DFT results

With DFT (PBEsol), we obtain for neutral Hg on the Se site (Hg(Se)) (next to 1 Hg and 3 Zn) in Hg3ZnSe2Te2 (R3m) (32-atom supercell, elemental reference states) a defect formation enthalpy ΔH_f of 2.11 eV.

Calculations on a neutral vacant Pt site (Vac(Pt)) in Ti2IrPtCu2Al2 (P-4m2) (32-atom supercell, elemental reference states) with HSE06 hybrid DFT (remark: doubtful: it includes the strain energy of another functional's geometry) yield a defect formation enthalpy ΔH_f of 4.01 eV.

With vdW-DF-C09, we obtain for neutral In on the Ga site (In(Ga)) (site 1 of 3) in In2Ga3P4As (Cm) (30-atom supercell, elemental reference states) (remark: doubtful: it includes the strain energy of another functional's geometry) a defect formation enthalpy ΔH_f of 0.42 eV.

With r2SCAN meta-GGA, we obtain for neutral Li on the Y site (Li(Y)) in Li2YScSe4 (P2/m) (32-atom supercell, elemental reference states) a defect formation enthalpy ΔH_f of 5.26 eV.

Calculations on neutral Mg on the Zn site (Mg(Zn)) in MgZn2Te3 (I-4m2) (30-atom supercell, elemental reference states) with HSE06 hybrid DFT (remark: doubtful: it includes the strain energy of another functional's geometry) yield a defect formation enthalpy ΔH_f of -0.79 eV.

With DFT (PBEsol), we obtain for a neutral vacant Mo site (Vac(Mo)) in MoCr4Ir (F-43m) (24-atom supercell, elemental reference states) a defect formation enthalpy ΔH_f of 3.82 eV.

Calculations on a neutral N vacancy (site 1 of 2) in YSc2Ga3N6 (C2/m) (36-atom cell, from the pure elements) with DFT-LDA (remark: doubtful: it includes the strain energy of another functional's geometry) yield a defect formation enthalpy ΔH_f of 3.71 eV.

Calculations on neutral interstitial N (N(i)) in Zr6RhAs2 (P31m) (27-atom supercell, elemental reference states) with DFT (PBEsol) yield a defect formation enthalpy ΔH_f of -1.58 eV.

With rev-vdW-DF2, we obtain for a neutral vacant Ir site (Vac(Ir)) in TaIrRh (P63/mmc) (36-atom supercell, elemental reference states) (remark: doubtful: it includes the strain energy of another functional's geometry) a defect formation enthalpy ΔH_f of 2.59 eV.

With PET-OMat-S (machine-learned potential), we obtain for a neutral Si interstitial in Ge9Si5 (Cm) (42-atom cell, Si-rich) a defect formation enthalpy ΔH_f of 3.17 eV.

Calculations on a neutral Si interstitial in SnSi15 (P3m1) (64-atom cell, Si-rich) with HSE06 hybrid DFT (remark: doubtful: it includes the strain energy of another functional's geometry) yield a defect formation enthalpy ΔH_f of 2.91 eV.

With r²SCAN-L, we obtain for a neutral vacant Cs site (Vac(Cs)) in Cs2SnZn2Te4 (P-1) (27-atom supercell, elemental reference states) (remark: doubtful: it includes the strain energy of another functional's geometry) a defect formation enthalpy ΔH_f of 2.26 eV.